We ran DFT-HSE06 on Ruddlesden-Popper Sr3Fe2O6 [I4/mmm, no. 139] and found that its computed minimum direct band gap is 3.60 eV, its crystal density is 5.16 g/cm^3 and its ΔE vs. competing phases is -14 meV/atom.
We ran DFT-HSE06 on CuV5O12 [C2, no. 5] and found that its computed minimum direct band gap is 1.39 eV, its crystal density is 3.49 g/cm^3 and its ΔE vs. competing phases is 34 meV/atom.
We ran DFT-HSE06 on Zn4TeSe3 [I-42m, no. 121] and found that its computed minimum direct band gap is 2.24 eV.
We ran DFT-HSE06 on Y2MnFeO6 [P2_1/c, no. 14] and found that its computed minimum direct band gap is 2.23 eV and its computed E_gap with SO coupling is 2.21 eV.
When V3O7(OH) [P2_1/m, no. 11] is calculated with DFT-HSE06, the computed minimum direct band gap is 3.55 eV.
We ran r2SCAN+U on layered perovskite Nd2Ti2O7 (remark: 4f levels left out) and found that its computed minimum direct band gap is 3.49 eV.
When K2Ca3Br8 [C2/m, no. 12] is calculated with DFT-HSE06, the computed minimum direct band gap is 5.95 eV.
We ran r2SCANh on SrCa3O4 [Pm-3m, no. 221] and found that its computed minimum direct band gap is 4.78 eV, its crystal density is 3.85 g/cm^3 and its ΔE vs. competing phases is 45 meV/atom.
When In2TiO5 [Pnma, no. 62] is calculated with DFT-HSE06, the computed minimum direct band gap is 3.71 eV.
When Ta2SbO6F [Imma, no. 74] is calculated with DFT-HSE06, the computed minimum direct band gap is 3.53 eV and the computed E_gap with SO coupling is 3.29 eV.
We ran DFT-HSE06 on AlVO4-type AlPO4 [P-1, no. 2] and found that its computed minimum direct band gap is 7.86 eV.
We ran DFT-HSE06 on AgZnGaS3 [Cm, no. 8] and found that its computed minimum direct band gap is 1.98 eV.
When high-temperature clinoenstatite (MgSiO3) [C2/c, no. 15] is calculated with DFT-HSE06, the computed minimum direct band gap is 6.78 eV. Experiment gives MgSiO3 (enstatite, Pbca) a band gap of 8.8 eV (300 K, normal-incidence specular reflectance).
We ran DFT-HSE06 on double perovskite Ba2NiMoO6 [Fm-3m] and found that its computed minimum direct band gap is 3.88 eV, its crystal density is 6.71 g/cm^3 and its ΔE vs. competing phases is -9 meV/atom.
When monoclinic SrBiO3 is calculated with DFT-HSE06, the computed minimum direct band gap is 2.26 eV, the crystal density is 7.45 g/cm^3 and the ΔE vs. competing phases is 11 meV/atom.
When Pb5Bi2S8 [C2/m] is calculated with DFT-HSE06, the computed minimum direct band gap is 1.04 eV and the computed E_gap with SO coupling is 0.42 eV.
When Mg2ZnAs2 [P2_1/m, no. 11] is calculated with DFT-HSE06, the computed minimum direct band gap is 1.37 eV.
We ran DFT-HSE06 on cubic CaZrF6 and found that its computed minimum direct band gap is 9.25 eV.
When Ba9Y2Si6O24 [R-3, no. 148] is calculated with DFT-HSE06, the computed minimum direct band gap is 6.47 eV.
We ran DFT-HSE06 on Na4RhO4 [I4/m, no. 87] and found that its computed minimum direct band gap is 2.58 eV and its computed E_gap with SO coupling is 2.46 eV.
When In2GeTe [I-42d, no. 122] is calculated with DFT-HSE06, the computed minimum direct band gap is 0.39 eV, the crystal density is 5.45 g/cm^3 and the ΔE vs. competing phases is 10 meV/atom.
When antiperovskite Ca3BiN [Pm-3m, no. 221] is calculated with DFT-HSE06, the computed minimum direct band gap is 1.05 eV and the computed E_gap with SO coupling is 0.63 eV.
When monoclinic MgWO4 is calculated with DFT-r2SCAN, the computed minimum direct band gap is 3.88 eV. When it is measured, the band gap is 4.06 eV (wolframite, direct, optical absorption).
When SrCaYRuO6 [P21] is calculated with DFT-HSE06, the computed minimum direct band gap is 2.65 eV.
We ran DFT-HSE06 on chalcopyrite CuGaSe2 and found that its computed minimum direct band gap is 1.36 eV, its crystal density is 5.46 g/cm^3 and its ΔE vs. competing phases is -93 meV/atom. Measurements on CuGaSe2 (I-42d) find a band gap of 1.73 eV (chalcopyrite, low temperature) and a density of 5.56 g/cm³ (chalcopyrite).
We ran DFT-HSE06 on CaAl2O4 [P2_1/m, no. 11] and found that its computed minimum direct band gap is 6.45 eV.
When Cs2Pb2O3 [I2_13, no. 199] is calculated with DFT-HSE06, the computed minimum direct band gap is 2.46 eV and the computed E_gap with SO coupling is 1.83 eV.
We ran r2SCAN0 on CaZrO3 [R3c] and found that its computed minimum direct band gap is 7.36 eV, its computed E_gap with SO coupling is 7.22 eV, its crystal density is 4.56 g/cm^3 and its ΔE vs. competing phases is 14 meV/atom. As measured, CaZrO3 (perovskite type, Pnma) has a density of 4.621 g/cm³ (X-ray cell volume).
We ran DFT-HSE06 on beta-K2SO4-type Cs2SeO4 and found that its computed minimum direct band gap is 6.08 eV.
We ran DFT-HSE06 on NaCaMgAlSi4O12 [C2, no. 5] and found that its computed minimum direct band gap is 7.16 eV.
When Ba4FeNbO8 [Cmmm, no. 65] is calculated with DFT-HSE06, the computed minimum direct band gap is 3.03 eV, the crystal density is 6.25 g/cm^3 and the ΔE vs. competing phases is -14 meV/atom.
When Ag2HgTeBr2 [Cmc2_1, no. 36] is calculated with DFT-HSE06, the computed minimum direct band gap is 2.05 eV and the computed E_gap with SO coupling is 1.81 eV.